Simulation summary

Compound & Symmetry & Case & Functional & Remark & Result \\
\hline
Ag7In2Sn & Cm & - & r²SCAN & - & enthalpy of formation 0.00 eV per atom \\
Sc4Ru7Ge6 & Im-3m & Bi replacing Ge (BiGe), sublattice concentration 1/12 & DFT-LDA & - & mean density of states in a window of roughly ±0.4 eV centred on EF 0.774 states/eV per atom \\
AlP3 & - & thin film exposing the (10-11) face, slab thickness of about 10 Å & HISS & doubtful: this k-mesh is coarse for a metal & E_vac − E_CBM 3.71 eV \\
Ti3MnFe2 & P4/mmm & - & SevenNet-l3i5 (machine-learned potential) & - & second-order elastic constant C44 40.23 GPa; Poisson's ratio (Hill) 0.382 \\
Ti2GeN & R-3m & (11-20) surface, 6.0 Å film & DFT-LDA & doubtful: it includes the strain energy of another functional's geometry & γ_surf 2.25 J m⁻² \\
Sn2Ge3Si7 & Pm & neutral Ge-on-Si antisite (site 4 of 7), 24-atom cell, from the pure elements & r²SCAN & - & defect formation energy -0.09 eV \\
TaNbW2 & F-43m & - & r2SCAN+SOC & - & mean density of states in a window of roughly ±0.4 eV centred on EF 0.729 states/eV per atom \\
Cd2SnSiAs4 & I-4 & (100) surface, 9.0 Å film & HSE & - & E_vac − E_VBM 5.10 eV \\
2H-BaNiO3 & P63/mmc & Br substituting for O, 8.33% Br & GW (G0W0 from r2SCAN) & - & theoretical largest spacing between adjacent energy levels near the Fermi level 2.130 eV; theoretical gap between the highest occupied and lowest unoccupied levels 2.130 eV \\
(001) Pd2AsTe surface & P21/c & 8.6 Å thick layer & HSE & - & mean density of states in a window of roughly ±0.2 eV centred on EF 0.306 states/eV per atom \\
BaThSb2 & R-3m & - & r²SCAN & - & volume 38.1 Å^3/atom \\
(11-20) GaAl3P3As surface & P3m1 & 3.9 Å thick layer & GGA-PBEsol & - & E_vac − E_VBM 5.88 eV \\
RhPdCuIn & F-43m & - & HSE & - & compression modulus 162 GPa \\
(10-11) Na2ThP2 surface & P-3m1 & 10.1 Å thick layer & GGA-PBEsol & - & γ_surf 0.56 J m⁻² \\
(100) AgCu2Al4 surface & I4mm & 6.9 Å thick layer & GGA-PBEsol & doubtful: the cell's symmetry or starting geometry may have kept it from a lower structure & γ_surf 1.28 J m⁻² \\
Ba6Ni5O15 & R32 & - & SCAN+rVV10 & doubtful: it includes the strain energy of another functional's geometry & enthalpy of formation -2.17 eV per atom \\
SnGe5Se3Te2S & Cm & - & r²SCAN & doubtful: it includes the strain energy of another functional's geometry & enthalpy of formation -0.13 eV per atom \\
ScSe2 & - & Y replacing Sc (YSc) in a sheet, sublattice concentration 1/12 & HSE & - & theoretical largest spacing between adjacent energy levels near the Fermi level 2.654 eV; theoretical gap between the highest occupied and lowest unoccupied levels 2.654 eV \\
PtPd3P & C2/m & Ir replacing Pt (IrPt), sublattice concentration 1/6 & GGA-PBEsol & - & mean density of states in a window of roughly ±0.4 eV centred on EF 0.510 states/eV per atom \\
GaAl2P2As & Cm & - & revTPSS & - & theoretical largest spacing between adjacent energy levels near the Fermi level 1.478 eV; theoretical gap between the highest occupied and lowest unoccupied levels 1.478 eV \\
In2Ga3P3S3 & Pm & neutral native S interstitial (S_i), 33-atom cell, chemical potentials of the pure elements & HSE & doubtful: it includes the strain energy of another functional's geometry & defect formation energy 0.95 eV \\
LiTl2TiCl6 & - & thin film exposing the (10-10) face, approximately 12 Å thick, indexed in the ordered unit cell, with Br on the outermost Cl sites & r²SCAN & - & net spin moment 0.10 μB/atom \\
(100) ScTe4 surface & P4/mcc & 12.6 Å thick layer & r²SCAN & - & γ_surf 0.15 J m⁻² \\
TiTaC & R3m & Hf replacing Ta (HfTa) (site 1 of 2), sublattice concentration 1/8 & HSE & - & mean density of states in a window of roughly ±0.4 eV centred on EF 0.423 states/eV per atom \\